- Mg₂ZnAl (space group Amm2): DFT (r2SCAN) permittivity at 633 nm (ε1) -32, permittivity at 633 nm (ε2) 35